DFT results

r²SCAN predicts that a substitutional Pb impurity at the In site (PbIn) (10-fold site) in BaLa3In2 intermetallic (Pmc2_1, orthorhombic) (1 of 8 replaced) has an a-axis lattice constant of 5.700 Å, a lattice parameter b of 10.03 Å, a cell length c of 7.296 Å, a mean distance between the dopant and its 10 nearest neighbours of 3.630 Å and a relative variation of the volume per atom of -0.191 %.
r²SCAN gives Zn2V3O8 (C2/m) (remark: doubtful: the cell may not be fully relaxed) an a-axis lattice constant of 10.39 Å, a lattice parameter b of 5.697 Å and a cell length c of 4.943 Å.
PBEsol gives UPdIn (P31m) an a-axis lattice constant of 7.167 Å and a cell length c of 4.218 Å.
PBEsol predicts that a substitutional Pt impurity at the Ni site (PtNi) (8-fold site) in YbNi5 intermetallic (P6/mmm, hexagonal) (1 of 30 replaced) has an a-axis lattice constant of 4.819 Å, a cell length c of 3.897 Å, a mean distance between the dopant and its 8 nearest neighbours of 2.484 Å and a relative variation of the volume per atom of 1.279 %.
rev-vdW-DF2 predicts that ZrTiSnS6 (P1) has an a-axis lattice constant of 3.585 Å, a lattice parameter b of 6.810 Å, a cell length c of 8.663 Å, a crystal density of 3.796 g cm⁻³, an average nearest-neighbor distance of 2.477 Å and an average distance d_avg from Zr to the 6 nearest atoms of 2.564 Å.
HSE06 gives N substituting for O (site 2 of 3) in LiTaO3 (P-1) (1 in 18) an a-axis lattice constant of 5.083 Å, a lattice parameter b of 5.176 Å, a cell length c of 5.331 Å, a mean distance between the dopant and its 3 nearest neighbours of 2.076 Å and a relative variation of the volume per atom of 0.022 %.
r²SCAN predicts that a substitutional Br impurity at the O site (BrO) in α-gallium oxide (R-3c, rhombohedral) (1 of 24 replaced) has an a-axis lattice constant of 5.084 Å, a cell length c of 13.79 Å, a mean distance between the dopant and its 4 nearest neighbours of 2.386 Å and a relative variation of the volume per atom of 6.370 %.
r²SCAN predicts that a substitutional Zn impurity at the Ga site (ZnGa) in LaPt4CuGa2 intermetallic (R-3m, rhombohedral) (1 of 8 replaced) has an a-axis lattice constant of 4.254 Å, a cell length c of 26.68 Å, a mean distance between the dopant and its 10 nearest neighbours of 2.744 Å and a relative variation of the volume per atom of -0.215 %.
r²SCAN predicts that Y5PdCu4 intermetallic (P4/mmm, tetragonal) has an a-axis lattice constant of 3.487 Å and a cell length c of 17.18 Å.
r²SCAN gives ordered Mg0.5Cd0.25Zn0.25O (P-4m2, tetragonal) an a-axis lattice constant of 3.307 Å and a cell length c of 9.372 Å.
r²SCAN gives Bi substituting for Cr in C15 NbCr2 (Fd-3m) (1 in 16) an a-axis lattice constant of 7.000 Å, a mean distance between the dopant and its 6 nearest neighbours of 2.663 Å and a relative variation of the volume per atom of 3.763 %.
r²SCAN predicts that Ba3Pd4Zn4 intermetallic (I-43m, cubic) has an a-axis lattice constant of 8.011 Å, a crystal density of 7.101 g cm⁻³, an average nearest-neighbor distance of 2.723 Å and a min. internuclear distance of 2.511 Å.
r²SCAN predicts that W substituting for Hf (8-fold site) in Hf5Ge3 (P63/mcm) (1 in 20) has an a-axis lattice constant of 7.931 Å, a cell length c of 5.503 Å, a mean distance between the dopant and its 8 nearest neighbours of 2.756 Å and a relative variation of the volume per atom of -1.184 %.
r²SCAN predicts that a substitutional H impurity at the O site (HO) (6-fold site) in barium zirconate (I4/mcm, tetragonal) (1 of 24 replaced) has an a-axis lattice constant of 5.947 Å, a cell length c of 8.427 Å, a mean distance between the dopant and its 2 nearest neighbours of 2.193 Å and a relative variation of the volume per atom of 0.238 %.
r2SCAN+rVV10 predicts that ordered MnBr0.5I2.5 (Amm2, orthorhombic) has an a-axis lattice constant of 6.616 Å, a lattice parameter b of 11.97 Å, a cell length c of 6.793 Å, a crystal density of 5.088 g cm⁻³, an average nearest-neighbor distance of 2.702 Å and an average distance d_avg from Br to the 2 nearest atoms of 2.567 Å.
HSE06 gives tin aluminum oxide (SnAl4O7) (Pmn2_1, orthorhombic) an a-axis lattice constant of 12.70 Å, a lattice parameter b of 5.189 Å and a cell length c of 5.003 Å.